DFT results

## TlCdCrI6 [P312]
SevenNet-0 (machine-learned potential) results
ΔE$_{f}$: -0.67 eV atom⁻¹

## Ge2CdBi2 [I4/mmm], on the lattice of Sn2CdBi2
r2SCAN results
calculated band gap E$_{g}$: 0.00 eV

## Sn2TeS6 [P-31m]
LDA results
electron effective mass: 0.53 m₀

## cubic Cu$_{9}$NTe$_{3}$ [#221]
PBEsol results
bulk modulus B: 102 GPa

## monoclinic Ti$_{6}$CSe$_{2}$ [#12], -3.6% (001) biaxial strain
r2SCAN results
longest Ti–neighbour distance in the first coordination sphere: 2.701 Å
out-of-plane strain normal to (001): 3.458 %

## tetragonal LiNaAl$_{2}$Se$_{4}$ [#121]
PBEsol results
electron effective mass: 0.22 m₀

## orthorhombic Zr$_{2}$Ti$_{4}$GeAs$_{2}$ [#38], +3% biaxial strain in (001), no Poisson relaxation
r2SCAN results
calculated band gap E$_{g}$: 0.00 eV

## monoclinic VPt$_{2}$S$_{4}$Te$_{2}$ [#12]
r2SCAN+rVV10 results
net magnetic moment μ: 0.16 μB/atom

## TiGe2 [P6222]
WC results
mean density of states in a window of roughly ±0.2 eV centred on E$_{F}$: 0.469 states/eV per atom

## orthorhombic Sn$_{2}$Ge$_{3}$Se$_{5}$ [#71], -1.5% (001) biaxial strain
vdW-DF2 results
atomic volume: 27.4 Å3/atom

## monoclinic Zn$_{2}$HgP$_{6}$F$_{6}$ [#12]
HSE06 results
calculated direct band gap: 1.826 eV

## Al<sub>8</sub>As<sub>4</sub>GaInP<sub>6</sub> [Pm, monoclinic], under biaxial strain of +1.5% in the (001) plane
WC results
reciprocal of the direction-averaged inverse hole effective mass: 0.276 m₀

## tetragonal Mn$_{4}$Co$_{5}$ [#139]
PBEsol+DMFT results
largest persistent d-electron local moment in the paramagnet: 3.410 μB
largest instantaneous d-shell magnetic moment: 3.601 μB

## cubic RuIr$_{2}$Ge [#225]
PET-OMat-S (machine-learned potential) results
remark: without LO-TO splitting
maximum zone-center phonon frequency (no LO-TO splitting): 152 cm-1

## Sc3BiO7 [Cmcm]
r2SCAN results
atomic volume: 12.1 Å3/atom

## tetragonal Ti$_{2}$Rh [#139]
r2SCAN+SOC results
atomic volume: 15.2 Å3/atom

## triclinic LaNa$_{2}$BiS$_{4}$ [#2], -1% [001] uniaxial strain
PBEsol results
atomic volume: 24.0 Å3/atom

## monoclinic Ti$_{7}$Mn$_{2}$ [#12], -1.6% (001) biaxial strain
SevenNet-l3i5 (machine-learned potential) results
strain energy: 3.698 meV atom⁻¹
average in-plane stress (σ$_{xx}$ + σ$_{yy}$)/2 (tensile > 0): -2.435 GPa

## rhombohedral ScGa$_{3}$Al$_{3}$Sb$_{7}$ [#160]
PET-OMat-S+D3(BJ) (machine-learned potential) results
bulk modulus B: 50 GPa

## Ta3Rh3Cu4 [P3m1]
r2SCAN results
mass per unit volume: 12.67 g/cm³
avg. NN distance r$_{NN}$: 2.685 Å
a-axis lattice constant: 2.757 Å
unit-cell parameter c: 22.02 Å
mean bond length between the Rh site and its 12 nearest neighbours: 2.717 Å

## rhombohedral Al$_{6}$N$_{5}$Sb [#146]
PET-OMAD-S (machine-learned potential) results
atomic volume: 12.7 Å3/atom

## orthorhombic MnFe$_{5}$GeGa [#38], uniaxial [010] strain of +1.5%, laterally clamped
HSE06 results
calculated band gap E$_{g}$: 0.00 eV

## cubic NiAuSn [#216]
r2SCAN results
mass per unit volume: 10.77 g/cm³
avg. NN distance r$_{NN}$: 2.656 Å
a-axis lattice constant: 6.134 Å
mean bond length between the Ni site and its 4 nearest neighbours: 2.656 Å

## tetragonal Ba$_{2}$SrSn$_{2}$O$_{7}$ [#139]
BLYP+D3 results
remark: doubtful: it includes the strain energy of another functional's geometry
ΔE$_{f}$: -2.52 eV atom⁻¹

## tetragonal La$_{2}$Ni$_{3}$MnGe$_{4}$ [#115]
r2SCAN results
a-axis lattice constant: 4.192 Å
unit-cell parameter c: 10.07 Å
mass per unit volume: 7.502 g/cm³
avg. NN distance r$_{NN}$: 2.598 Å

## orthorhombic Mg$_{2}$Cd$_{2}$ZnSe$_{5}$ [#44], in the Mg$_{2}$Cd$_{2}$ZnS$_{5}$ lattice
r2SCAN results
median energy of optical transitions: 6.533 eV

## monoclinic Cu$_{3}$Al$_{2}$GaSe$_{6}$ [#5]
rVV10 results
arithmetic mean of the Voigt and Reuss shear moduli: 13.74 GPa
Hill Young's modulus E$_{H}$: 35.56 GPa
polycrystalline Poisson's ratio ν (Hill average): 0.293

## orthorhombic Zr$_{2}$NbReS$_{8}$ [#44]
GFN1-xTB (tight binding) results
calculated band gap E$_{g}$: 0.21 eV

## BaMnAs2O8 [C2/m]
vdW-DF-cx results
remark: doubtful: it includes the strain energy of another functional's geometry
ΔE$_{f}$: -1.71 eV atom⁻¹

## hexagonal CeBr$_{3}$ [#176]
r2SCAN results
atomic volume: 31.0 Å3/atom

## tetragonal PbGeSi$_{4}$N$_{8}$ [#82], +1.5% [100]/[001] shear strain
HSE06 results
avg. NN distance r$_{NN}$: 1.762 Å
shortest center-to-vertex distance in the Ge coordination polyhedron: 1.888 Å
longest Ge–neighbour distance in the first coordination sphere: 1.903 Å

## tetragonal TiNb$_{2}$Mn$_{3}$ [#123], uniaxial [001] strain of +3.6%, laterally clamped
PET-OMat-S (machine-learned potential) results
strain energy: 18.46 meV atom⁻¹
uniaxial stress (tension positive): 11.26 GPa